DFT results

At the DFT (r2SCAN) level, an O atom (bonded to 3 In and 1 Zn; 3.86 Å from the defect) at an O vacancy holding one H (charge -1; as H on metal; the missing O was bonded to 3 In and 1 Zn; nearest metals Zn at 1.8 Å, In at 1.8 Å, In at 2.2 Å, Zn at 2.9 Å and In at 3.2 Å) in amorphous oxide of In and Zn in the atomic ratio 2:1 (remark: not checked against measurements; a learned potential made the glass; it may ionize in a larger cell; metals trap two of the electrons, and in HSE06 such forms are almost never as stable as charge +1; without the cell's charged background, about 0.2 eV higher per unit of positive charge; with the core hole its sign may differ) shows a ΔE_B(O 1s, initial state) with respect to the pristine-film O average of 0.43 eV and a defect-induced initial-state shift in the O 1s binding energy of the same atom of 0.09 eV.
According to hybrid DFT (HSE06), Cu_Si in Si₂N₂O in Cmc2₁ (charge +1, spin 2, about C1 symmetry, nucleus: O with 1 Si at 1.61 Å and 1 Cu at 1.78 Å, 1.78 Å from the atom with the most spin) (remark: the sign means little, as η is near 1) has a ¹⁷O C_Q of -3.10 MHz and an asymmetry parameter η of 0.98.
At the LAK on r2SCAN geometries level, an In atom (bonded to 6 O; to 5 O without the defect; 3.33 Å from the defect) at an O vacancy holding one H (charge -1; as H on metal; the missing O was bonded to 1 Ga and 2 Zn; nearest metals Zn at 1.6 Å, Ga at 1.6 Å, Zn at 2.2 Å, Zn at 2.6 Å and In at 3.3 Å) in amorphous In-Ga-Zn-O (In:Ga:Zn = 2:1:1) (remark: such values missed their lab check, which had only other elements; a learned potential made the glass; the structure isn't a minimum in HSE06; it may ionize in a larger cell; metals trap two of the electrons, and in HSE06 such forms are almost never as stable as charge +1; the sign means little, as η is near 1) shows a ¹¹⁵In C_Q of -169 MHz.
According to r2SCAN+rVV10, a polar tetragonal (P4mm) BaTiO₃(001) slab between the (001) faces of two short-circuited rhodium electrodes (16 cation planes thick, ending in TiO2 below and BaO above, fcc Rh strained to fit the film, abrupt single-domain model, polarized toward the top interface, planes counted from the interface that the polarization points away from) (remark: not checked against measurements) has a polar cation–anion off-centring along the film normal in cation layer 7 of 0.15 Å, a polar cation–anion off-centring along the film normal in cation layer 8 of 0.14 Å, a polar cation–anion off-centring along the film normal in cation layer 9 of 0.15 Å, a polar cation–anion off-centring along the film normal in cation layer 10 of 0.14 Å, a polar cation–anion off-centring along the film normal in cation layer 11 of 0.15 Å and a polar cation–anion off-centring along the film normal in cation layer 12 of 0.14 Å.
According to transition-state theory on optB88-vdW//r2SCAN+rVV10, the reaction Hf(NMe2)4 → Hf(NMe2)3* + NMe2* (Hf(NMe2)4 = tetrakis(dimethylamido)hafnium) at a full inhibitor layer of methanethiol (bound by MeSH → CH3S* + ½ H2; 8.1 per nm²), less one molecule per cell, on W(110) (clean surface) (1.48 nm² supercell, gas pressure 10 Pa) (remark: not checked against measurements; a higher saddle may lie on the way; an unconfirmed saddle; the inhibitors move aside, over an unknown barrier; the product can fall back, so it assumes a further step that takes 1 s; the reference layer relaxed to a lower form; with estimated vibrations) has a lg(r_net / s⁻¹) per site, competing pathways excluded, T = 150 °C of -45.2, a lg(r_net / s⁻¹) per site, competing pathways excluded, T = 250 °C of -40.4 and a lg(r_net / s⁻¹) per site, competing pathways excluded, T = 350 °C of -37.0.
According to rev-vdW-DF2, adsorbed AlBr₃ on Al-terminated Al₃Ta(110) has a ΔE_ZPE,ads of 0.01 eV, a q_Bader(ads) of -1.01 e, an adsorption-induced work function shift Δφ for a surface area of 1.4 nm² per adsorbate of 0.39 eV and a largest harmonic frequency of the adsorbed species of 318 1/cm.
According to RPBE//r2SCAN+rVV10, a full inhibitor layer of pyridine (bound by pyridine → C5H4N* + ½ H2) on Pt(111) (clean surface) (lateral cell area 1.67 nm², 4.2 molecules per square nanometre) (remark: r2SCAN+rVV10 missed its lab check on layers' densities and losses) has an average ΔE of reaction per molecule of 0.28 eV and a reaction energy of putting back the most weakly held molecule of 1.27 eV.
At the r2SCAN on r2SCAN+rVV10 geometries level, one HCl molecule in hydrogen-free a-SiOC containing 9 at.% carbon (Si₄₂C₁₀O₆₄ cell) (in the ring of 9 Si and 9 O forming one cell's limiting constriction, whose centre lies 2.43 Å from the nearest atom of the undistorted network, shortest contact 2.16 Å for H···O) (remark: not checked against measurements; the glass is a bond-switching model; for the intact gas, which may also react with the glass; the top is approximate, as no saddle converged) shows a permeation barrier (highest point on the lowest-barrier path through the glass, relative to the free gas) of 0.86 eV and an overall diffusion barrier along the optimal minimum-energy path (MEP) through the glass, referenced to the lowest-energy site of 1.17 eV.
At the transition-state theory on r2SCAN+rVV10 level, the reaction SiCl4(g) → SiCl3* + Cl* (dissociative adsorption) at two neighbouring top atoms (bare C and bare C) on otherwise H-terminated 4H-SiC(000-1) (periodic surface cell, 0.98 nm²) (remark: this method missed its lab check on barriers; a spin crossing wasn't calculated) shows a log10 r (r in s⁻¹ per free site), from the gas phase at 1 Torr and 1100 °C of -0.8, a log10 r (r in s⁻¹ per free site), from the gas phase at 1 Torr and 1350 °C of -0.2, a log10 r (r in s⁻¹ per free site), from the gas phase at 1 Torr and 1600 °C of 0.2 and a log k (base 10, s⁻¹) referenced to the adsorbed state, T = 1100 °C of 8.3.
According to DFT-PBEsol, the band of the bend of OH bonded to Ga (one mode per cell) at the reacting site after the step H2O(g) → OH* + H* (at two bonded surface atoms (bare Ga and bare N)) on clean GaN(10-10) (supercell cross-section 1.3 nm²) (remark: not checked against measurements; the product may have lower forms) has an IR intensity per cell from the dynamic dipole normal to the surface of 45 km/mol.
At the RPBE on rescaled r2SCAN geometries level, an isolated 0.65 nm thick (110) slab of ZrN in Fm-3m (d = 4 ML, current parallel to [001], T = 300 K) (remark: not checked against measurements; functionals differ widely on its moments) shows a ballistic-limit G/W of 6.30 G₀/nm, a Sharvin conductance per unit area of 0.747 ×10¹⁵ S/m², a bulk-normalized ballistic conductance per area of 0.726, a σ/σ_bulk in the constant relaxation time approximation with τ = τ_bulk of 0.412 and a percentage of ballistic conductance carried by majority-spin electrons of 48 %.
At the transition-state theory on optB88-vdW//r2SCAN+rVV10 (no better than guessing on published processes) level, the initial uptake of bis(ethylcyclopentadienyl)ruthenium after the inhibitor benzotriazole (100 Pa; a full layer wherever it stays) on clean TiN(100) versus NH₂/NH-terminated amorphous Si₃N₄ (4.3 and 4.3 nm⁻², respectively) (precursor pressure of 10 Pa) (remark: r2SCAN+rVV10 missed its lab check on sticking probabilities; first steps on ideal surfaces, not a film's selectivity; one patch of a glass that a learned potential made; the slab has a lower form; this approach missed its lab check on selectivity; uptake on Si3N4 may be too low; uptake on TiN(100) may be too low) shows a log₁₀ of the uptake selectivity ratio, TiN(100) over Si₃N₄, at 150 °C of 13.7, a log₁₀ of the uptake selectivity ratio, TiN(100) over Si₃N₄, at 250 °C of 11.2 and a log₁₀ of the uptake selectivity ratio, TiN(100) over Si₃N₄, at 350 °C of 9.5.
According to hybrid DFT (HSE06), Ge_C in B₄C in Cm (at the 2a Wyckoff position with 6 B nearest neighbours, average distance 1.74 Å) has a d_min(Ge–B), q = 0 of 1.84 Å and a displacement of Ge from the lattice site in charge state 0 of 0.22 Å.
At the r2SCAN+rVV10//rev-vdW-DF2 level, the reaction HCl* → Cl* + H* on Co/Si-terminated CoSi(100) precovered with 8.5 Cl per nm² (cell cross-section 1.17 nm^2) (remark: the same calculation in rev-vdW-DF2 missed its lab check on clean surfaces' barriers; the surface itself rearranges; the slab's lower magnetic state isn't used; it binds differently on the clean surface) shows a transition-state energy relative to that on the clean surface, both referenced to the gas phase of 1.02 eV.
At the DFT (r2SCAN) level, diffusion of the Si self-interstitial along the Σ11 (113)[1-10] symmetric tilt grain boundary in fluorite CoSi2 (remark: not checked against measurements; the defect's lowest form includes an antisite, and might come apart) shows a segregation energy referenced to the identical defect in bulk CoSi₂ (negative values favor segregation) of -0.12 eV.
According to ωB97X-D3(BJ), gaseous Ti(NMe2)(OH)3⁺ (doublet, cation of: (dimethylamido)trihydroxotitanium) has a Ti partial atomic charge (Hirshfeld) of 0.76 e, a net charge on the dimethylamino ligand from Hirshfeld population analysis of 0.49 e, a net Hirshfeld charge per coordinated OH group of -0.08 e, a Hirshfeld spin on Ti of 0.01, an integrated spin density on the dimethylamido moiety (Hirshfeld partitioning) of 0.95 and a Hirshfeld spin density on each hydroxide ligand of 0.02.
At the r2SCAN molecular dynamics level, the oxygen recoil atom in SiO₂ (α-quartz structure, PKA coordinated by 2 Si, 180-atom supercell, T = 0 K, recoil direction ~3° from [000-1] and 45° from the direction to a bonded neighbor, impact parameter 1.2 Å to the Si atom 1.1 Å ahead) (remark: this method missed its lab check in oxides; from the kinematics of one head-on collision with a free atom) shows a kinematic threshold energy E_th of incident Xe ions for any lasting lattice damage of 50.9 eV and a knock-on threshold E_th (incident electron energy, any stable defect) of 128 keV.
At the HSE06 on r2SCAN+rVV10 geometries level, Gd/Nb co-doped tetragonal ZrO₂ (P42/nmc) with 3.12% Gd and 3.12% Nb on the cation sites (fully relaxed, single Zr₃₀GdNbO₆₄ SQS) (remark: the same calculation in r2SCAN+rVV10 missed its lab check) shows a ΔE relative to the polar Pca2_1 phase of 23.7 meV per formula unit.
According to PBEsol on HSE06 geometries, a nearest-neighbor C_O–V_O pair in HfZrO₄ in Pc (polar orthorhombic phase, Hf and Zr in alternate (001) planes, charge +1, spin 1/2, on the O site with 2 Hf and 2 Zr at a mean 2.19 Å and the O site with 2 Hf and 2 Zr at a mean 2.19 Å, about C1 symmetry, nucleus: Zr with 6 O at 2.06 to 2.28 Å and 1 C at 2.32 Å, 2.32 Å from the atom with the most spin) (remark: this charge is never the stable one) has a ⁹¹Zr quadrupole coupling constant C_Q of -13.7 MHz and an atomic spin population (Voronoi partitioning) of 0.052 electrons.
According to ωB97X-D3(BJ), the gas-phase formation of Ta(SiCl₃)Br₄ and HBr from TaBr₅ and SiHCl₃ by silylation has a reacting Ta-Br bond length in reactant 1 of 2.46 Å, a MBO(Ta–Br) for the reacting bond in the first reactant of 1.15, a Hirshfeld partial charge on the Ta atom of the first reactant of 0.48 e, a d(H–Si) of the reacting bond in the second reactant of 1.47 Å and a second-reactant Mayer bond order for the H–Si bond that undergoes reaction of 0.94.
According to rev-vdW-DF2, the reaction Al(acac)(CH3)* → Al(CH3)* + acac* on Rh(111) (acac: acetylacetonate) has an Al–O distance in the transition state, breaking bond of 2.81 Å, a magnitude of the TS imaginary frequency with the slab atoms held fixed of 85 1/cm, a Bader charge on the adsorbate in the transition state (net) of 0.43 e and a change in forward activation energy on including zero-point energy of -0.05 eV.
According to r2SCAN (VASP), F interstitial at the (111) intrinsic stacking fault in Ru in Fm-3m (referenced to its energetically preferred bulk position) (remark: not checked against measurements) has a site energy at 2.5 Å from the fault center with 3 Ru neighbors of 1.311 eV, a site energy at 2.7 Å from the fault center with 4 Ru neighbors of 0.264 eV, a site energy at 4.8 Å from the fault center with 4 Ru neighbors of -0.017 eV and a site energy at 10.9 Å from the fault center with 6 Ru neighbors of 0.960 eV.
According to HSE06 on r2SCAN geometries, an In atom (bonded to 4 O and 1 H; to 5 O without the defect; 1.88 Å from the defect) at an O vacancy holding one H (charge +1; as H on metal; the missing O was bonded to 2 In and 1 Zn; nearest metals In at 2.1 Å, In at 2.1 Å, Zn at 2.3 Å, Ga at 2.9 Å and Zn at 3.1 Å) in InGaZnO₄ (amorphous) (remark: such values missed their lab check, which had only other elements; a learned potential made the glass; the structure isn't a minimum in HSE06) has a ¹¹⁵In C_Q of 298 MHz.
According to DD-PBE0, the nitrogen-on-oxygen substitutional defect in amorphous indium-gallium-zinc oxide (In:Ga:Zn molar ratio of 2:1:3) (first shell of the O site before the defect is introduced: Ga at 1.78 Å, Zn at 1.88 and 1.97 Å) (remark: a learned potential made the glass; not checked against measurements, and a related check on crystals missed; a single hole may be bound too weakly; one site in one model) has a (+1/0) charge transition level below the CBM of 0.86 eV, a (0/−1) charge transition level below the CBM of 0.50 eV, a (+1/0) charge transition level above the VBM of 2.17 eV and a (0/−1) charge transition level above the VBM of 2.53 eV.